Simulation summary

We ran MACE-MPA-0 (machine-learned potential) on AgMoO3 in Pm-3m and found that its bulk modulus is 172 GPa.

When MgLa6In in P4/mmm is calculated with PET-OMAD-S (machine-learned potential), the elastic constant C44 is 13.60 GPa.

When Sn3SiO8 in Pmmm (Pmmm site ordering, fraction of unlike pairs = 0%) is calculated with MACE-MPA-0+D3(BJ) (machine-learned potential), the formation energy is -2.04 eV/atom.

When double perovskite CaBa2TeO6 (pressurized to 3 GPa) is calculated with PBE0@PBE, the calculated smallest direct gap is 6.066 eV.